Computed values

CuAuV2O6 in No. 146 | HSE06 | formation energy: -1.5 eV per atom
NbV2S6 in No. 148 | r2SCAN+rVV10 (remark: doubtful) | formation energy: -1.2 eV per atom
Ga4P2AsSb in P3m1 | PBEsol+D3 (remark: doubtful: it includes the strain energy of another functional's geometry) | formation energy: -0.2 eV per atom
LiYTe2 in No. 166 | rSCAN (remark: doubtful: it includes the strain energy of another functional's geometry) | formation energy: -1.5 eV per atom